Simulation summary

α-alumina in R-3c, nearest-neighbor Va_O–Ca_Al pair, charge 0, spin 1/2, about C1 symmetry, nucleus: Al with 5 O at 1.80 to 1.97 Å, 2.91 Å from the atom with the most spin; r²SCAN on HSE06 geometries (remark: the isotropic part lacks core polarization); a_iso(²⁷Al): 83.6 MHz; ²⁷Al dipolar hyperfine coupling b (A_∥ = a_iso + 2b): 10.4 MHz
wurtzite AlN in P63mc, W on Al's site, charge 0, spin 3/2, about Cs symmetry, nucleus: Al with 4 N at 1.88 to 1.89 Å, 3.23 Å from the atom with the most spin; r²SCAN on HSE06 geometries (remark: the ground state is unsure; the isotropic part lacks core polarization); a_iso(²⁷Al): 15.4 MHz; ²⁷Al dipolar hyperfine coupling b (A_∥ = a_iso + 2b): 1.12 MHz